First-principles data

crystal  space group  case  method  result  observed
Y5Mg4In17Sn4N30  P3  temperature: 300, grain: 50  r2SCAN  lattice thermal conductivity along [001] at 300 K obtained by solving the BTE with r2SCAN force constants 15.94 W m-1 K-1; fraction of bulk lattice thermal conductivity retained at a grain size of 50 nm at 300 K (r2SCAN) 28 %  -
SbAs  P63mc  -  Meep, on r2SCAN with the gap of HSE06  polarization extinction ratio (PER) of the wire grid at 365 nm 28.8 dB; TM transmittance of the wire-grid polarizer at 365 nm 63 %  -
ZrNiGe  Pnma  -  Boltzmann equation in r2SCAN  ratio of coherence conductivity κc to total lattice thermal conductivity κL at 300 K (BTE with the r2SCAN functional) 1.88 %; mean relative phonon linewidth at 300 K (BTE, r2SCAN) 0.61 %  -
beta-GaSe  P6_3/mmc  -  r2SCAN with independent particles and HSE06's gap, at long wavelengths  independent-particle birefringence Δn in the long-wavelength limit 0.001; n(0) (IPA) 2.73  GaSe (phase not stated): size of the birefringence = 0.376 (at 10600 nm), refractive index = 2.6 (mid-infrared)
BiSbSe3S  Cm  -  r2SCAN+rVV10  net magnetic moment μ 0.00 μ_B/atom  -
Ag3IO6(110) slab  C2/m  -  r2SCAN  surface energy per unit area 0.51 J/m²  -
MgHg2  I4/mmm  -  r2SCAN  heat of formation -0.13 eV/atom  formation enthalpy = -60.5 kJ/mol (298 K, Knudsen effusion mass spectrometry)
KPo4Te3  P4/mmm  -  r2SCAN+rVV10  heat of formation -0.21 eV/atom  -
α-GeTe  -  temperature: 600, bands: hse06, carriers: electrons, doping: 19  phonons at Γ and the response to a field (r2SCAN)  static dielectric constant used in AMSET 59.1; ħω_po 20 meV  -
YThSb2  I4_1/amd  spin-orbit: if heavy  the bands' velocities (r2SCAN, with PBEsol's spin-orbit correction)  intraband plasma energy at the r2SCAN level 4.12 eV  -
LaScO3  I4/mcm  -  r2SCAN  crystallographic density Dx 5.84 g/cm³; energy relative to the most stable decomposition products 49 meV/atom; energy of cohesion 7.08 eV/atom  LaScO3 (perovskite, Pnma): density = 5.786 g/cm³ (from unit-cell volume)
KPS2  Cc  -  r2SCAN+rVV10  heat of formation -0.78 eV/atom  -